Simulation summary

[DFT (r2SCAN)] MgHfIrIn in #216: hole conductivity effective mass (directional harmonic mean) = 0.540 m₀
[mBEEF] Ga2Al2N3P in #35 (remark: doubtful): hole conductivity effective mass (directional harmonic mean) = 0.404 m₀
[WC] TlPbTeI in #160: hole conductivity effective mass (directional harmonic mean) = 0.408 m₀
[vdW-DF-cx] Pb3STeSe in C2/m (remark: doubtful): hole conductivity effective mass (directional harmonic mean) = 0.130 m₀
[r²SCAN+rVV10] MgCd5ZnTe7 in #160: hole conductivity effective mass (directional harmonic mean) = 0.271 m₀
[DFT (PBEsol)] Zn2Ge2PAs3 in C2: hole conductivity effective mass (directional harmonic mean) = 0.085 m₀, Voigt–Reuss–Hill shear modulus = 42.73 GPa, Young's modulus E in the Hill approximation = 107.0 GPa, largest normal-mode wavenumber at the simulation cell's Brillouin-zone center = 353.9 cm^-1, polycrystalline Poisson's ratio ν (Hill average) = 0.252, polycrystalline longitudinal elastic wave velocity vl = 5.028 km/s
[mBJ] ordered KSnTe0.5Se2.5 in #1: hole conductivity effective mass (directional harmonic mean) = 1.967 m₀
[DFT (PBEsol)] BaSrSeTe in R3m: hole conductivity effective mass (directional harmonic mean) = 0.407 m₀
[DFT (PBEsol)] RbCuSe in #139: hole conductivity effective mass (directional harmonic mean) = 2.222 m₀
[DFT (r2SCAN)] CuGaC4P3N in #160: hole conductivity effective mass (directional harmonic mean) = 1.936 m₀, largest normal-mode wavenumber at the simulation cell's Brillouin-zone center = 2277 cm^-1
[r²SCAN+SOC] BaCaN12 in Pm (remark: doubtful): hole conductivity effective mass (directional harmonic mean) = 6.396 m₀
[DFT (r2SCAN)] ordered Li3As0.5Sb0.5 in #187: hole conductivity effective mass (directional harmonic mean) = 0.439 m₀
[DFT (PBEsol)] Ca2SnP2 in Cmc21: hole conductivity effective mass (directional harmonic mean) = 0.559 m₀, largest normal-mode wavenumber at the simulation cell's Brillouin-zone center = 311.2 cm^-1
[DFT (PBEsol)] CuAgB2S4 in #82: hole conductivity effective mass (directional harmonic mean) = 0.739 m₀, Voigt–Reuss–Hill shear modulus = 47.03 GPa, Young's modulus E in the Hill approximation = 124.3 GPa, largest normal-mode wavenumber at the simulation cell's Brillouin-zone center = 649.6 cm^-1, energy relative to the composition-weighted average of CuBS2 and AgBS2 in their I-42d forms = 28.54 meV per atom, polycrystalline Poisson's ratio ν (Hill average) = 0.321
[TASK] Sr3S2Te in #164: hole conductivity effective mass (directional harmonic mean) = 0.652 m₀
[DFT (r2SCAN)] Ba2CaSe3 in P-3m1: hole conductivity effective mass (directional harmonic mean) = 0.546 m₀
[DFT (r2SCAN)] K2Na2HgAs2 in R-3m: hole conductivity effective mass (directional harmonic mean) = 1.167 m₀
[DFT (PBEsol)] KGeO6I in #149 (remark: doubtful): hole conductivity effective mass (directional harmonic mean) = 5.156 m₀
[PBEsol+D3] LiO2Cl in #15: hole conductivity effective mass (directional harmonic mean) = 2.256 m₀
[r²SCAN+D3(BJ)-ATM+SOC] Tl2MgSiS4 in #121: hole conductivity effective mass (directional harmonic mean) = 0.666 m₀
[MVS] MgLaAuP2 in #156: hole conductivity effective mass (directional harmonic mean) = 0.353 m₀
[WC] Ba2Ca2P2O in I4/mmm: hole conductivity effective mass (directional harmonic mean) = 0.243 m₀
[r²SCAN+D3(BJ)] CeNI in #129: hole conductivity effective mass (directional harmonic mean) = 0.647 m₀
[v2-sregTM] K2AgPO4 in #121: hole conductivity effective mass (directional harmonic mean) = 1.768 m₀
[r²SCAN+rVV10] In2GeF4 in #139: hole conductivity effective mass (directional harmonic mean) = 1.782 m₀, Voigt–Reuss–Hill shear modulus = 18.93 GPa, Young's modulus E in the Hill approximation = 48.97 GPa, elastic stiffness coefficient c11 = 68.89 GPa, elastic stiffness coefficient c12 = 49.50 GPa
[vdW-DF-cx] RbLiCdO2 in #156: hole conductivity effective mass (directional harmonic mean) = 1.013 m₀
[DFT (PBEsol)] Li6AsBi in P-6m2 (remark: doubtful: the gap is so narrow that the bands may be inverted): hole conductivity effective mass (directional harmonic mean) = 0.285 m₀
[DFT (r2SCAN)] SnZrSe4 in I-4: hole conductivity effective mass (directional harmonic mean) = 0.883 m₀
[rev-vdW-DF2] TiGeO4 in #119, +2.4% (001) biaxial strain (remark: doubtful): hole conductivity effective mass (directional harmonic mean) = 1.845 m₀
[r²SCAN-L] Pb6CdS7 in #139: hole conductivity effective mass (directional harmonic mean) = 0.270 m₀
[SOGGA11] CsIrTe2 in #194: hole conductivity effective mass (directional harmonic mean) = 0.820 m₀, Voigt–Reuss–Hill shear modulus = 21.32 GPa, Young's modulus E in the Hill approximation = 53.35 GPa, elastic stiffness coefficient c11 = 97.75 GPa, elastic stiffness coefficient c12 = 31.07 GPa
[DFT (r2SCAN)] AcCuF6 in C2/m (remark: doubtful): hole conductivity effective mass (directional harmonic mean) = 2.573 m₀